First-principles data

Q: What does HISS give for O interstitial defect in the vicinity of the orthorhombic Hf0.5Zr0.5O2(100)/a-Al2O3 interface (amorphous Al2O3 layer, 4.1 Å away from interface 1, bonded to 3 aluminum atom(s) when the charge is 0 and 3 when it is -2) (remark: one site in one model; a metastable level in HSE06; the defect moves or rebonds away from this site; its depth differs with its charge; the same calculation in HSE06 missed its lab check)?
A: The trap energy above the o-Hf0.5Zr0.5O2 valence band maximum, 0/-1 transition is 3.45 eV.

Q: What does TASK give for H interstitial defect in the vicinity of the orthorhombic Hf0.5Zr0.5O2(100)/a-SiO2 interface (site 2.3 Å deep in the orthorhombic Hf0.5Zr0.5O2 from interface 1, bound to 1 O (charge +1) or to 1 Si (charge -1)) (remark: one site in one model; a metastable level in HSE06; the H stays a proton, with its electrons on the stack's own atoms; its depth differs with its charge; the same calculation in HSE06 missed its lab check)?
A: The trap energy above the o-Hf0.5Zr0.5O2 valence band maximum, +1/0 transition is 4.94 eV and the trap energy above the o-Hf0.5Zr0.5O2 valence band maximum, 0/-1 transition is 0.78 eV.